We ran r2SCAN+rVV10 on a-Ta0.82Zn0.18O2.23 (remark: a learned potential made the glass) and found that its density is 7.401 g/cm³, its Young's modulus is 90.7 GPa, its mean coordination of the cations is 5.43, its mean bond length is 1.964 Å and its formation energy is -2.87 eV/atom. We ran r2SCAN+rVV10 on a-Sn0.41Zn0.39Ga0.2O1.51 (remark: a learned potential made the glass) and found that its density is 6.049 g/cm³, its Young's modulus is 116 GPa, its mean coordination of the cations is 5.01, its mean bond length is 2.008 Å and its formation energy is -1.75 eV/atom. We ran r2SCAN on Co0.81Hf0.1Zr0.09 amorphous alloy (remark: a learned potential made the glass) and found that its density is 9.540 g/cm³, its mean coordination is 12.5, its mean bond length is 2.629 Å and its formation energy is -0.0427 eV/atom. When Zr0.62W0.38 amorphous alloy is calculated with r2SCAN (remark: a learned potential made the glass), the density is 10.26 g/cm³, the mean coordination is 12.5, the mean bond length is 3.087 Å and the formation energy is 0.222 eV/atom. We ran r2SCAN+rVV10 on amorphous Al65Hf19La16 oxide (remark: a learned potential made the glass) and found that its density is 5.251 g/cm³, its Young's modulus is 133 GPa, its mean coordination of the cations is 5.37, its mean bond length is 2.036 Å and its formation energy is -3.43 eV/atom. When a-Se0.4S0.23Sb0.21Ge0.16 is calculated with r2SCAN+rVV10 (remark: a learned potential made the glass), the density is 4.265 g/cm³, the Young's modulus is 17.5 GPa, the mean coordination is 2.54, the mean bond length is 2.450 Å and the formation energy is -0.223 eV/atom. We ran r2SCAN+rVV10 on a-In0.38Sn0.24Al0.21Ga0.17O1.62 (remark: a learned potential made the glass) and found that its density is 5.932 g/cm³, its Young's modulus is 124 GPa, its mean coordination of the cations is 5.35, its mean bond length is 2.036 Å and its formation energy is -2.10 eV/atom. We ran r2SCAN+rVV10 on a-Ta0.38Ga0.26Ti0.22Si0.14O2.06 (remark: a learned potential made the glass) and found that its density is 5.514 g/cm³, its Young's modulus is 90.2 GPa, its mean coordination of the cations is 5.01, its mean bond length is 1.894 Å and its formation energy is -2.83 eV/atom. We ran r2SCAN+rVV10 on a-Sb-S-Se (25 at.% S and 25 at.% Se, balance Sb) (remark: a learned potential made the glass) and found that its density is 4.968 g/cm³, its Young's modulus is 21.9 GPa, its mean coordination is 2.63, its mean bond length is 2.640 Å and its formation energy is -0.134 eV/atom. We ran r2SCAN+rVV10 on a-In0.37Si0.26Sn0.2Ga0.17O1.73 (remark: a learned potential made the glass) and found that its density is 5.402 g/cm³, its Young's modulus is 105 GPa, its mean coordination of the cations is 5.09, its mean bond length is 1.989 Å and its formation energy is -2.13 eV/atom. We ran r2SCAN+rVV10 on a-Ta0.32Ti0.31Al0.27Si0.1O2.02 (remark: a learned potential made the glass) and found that its density is 5.132 g/cm³, its Young's modulus is 105 GPa, its mean coordination of the cations is 5.14, its mean bond length is 1.890 Å and its formation energy is -3.13 eV/atom. We ran r2SCAN+rVV10 on amorphous silicon aluminum oxynitride (Si0.54Al0.46O0.795N0.65) (remark: a learned potential made the glass) and found that its density is 2.950 g/cm³, its Young's modulus is 170 GPa, its mean coordination of the cations is 4.12, its mean bond length is 1.762 Å and its formation energy is -2.15 eV/atom. When a-Hf0.53Si0.24Nb0.23O2.12 is calculated with r2SCAN+rVV10 (remark: a learned potential made the glass), the density is 6.304 g/cm³, the Young's modulus is 97.5 GPa, the mean coordination of the cations is 5.53, the mean bond length is 1.983 Å and the formation energy is -3.30 eV/atom. We ran r2SCAN+rVV10 on amorphous In50Sn26Ga24 oxide (remark: a learned potential made the glass) and found that its density is 6.500 g/cm³, its Young's modulus is 118 GPa, its mean coordination of the cations is 5.46, its mean bond length is 2.082 Å and its formation energy is -1.82 eV/atom. We ran a learned potential on a-Te0.83Ge0.17 and found that its density is 5.447 g/cm³, its number density is 27.74 atoms/nm³ and its mean coordination is 2.558. When Mo0.71Ir0.29 amorphous alloy is calculated with r2SCAN (remark: a learned potential made the glass), the density is 13.13 g/cm³, the mean coordination is 12.5, the mean bond length is 2.837 Å and the formation energy is 0.0824 eV/atom.